Calculated properties

[r²SCAN shifted to the HSE06 gap] barium tantalum oxynitride (BaTaO2N) (P4mm): n(0) = 2.27, high-frequency relative permittivity = 5.17, 589 nm refractive index = 2.35, optical birefringence (λ → ∞) = 0.243, refractive-index anisotropy at 589 nm = 0.274, Abbe number (νd) = 23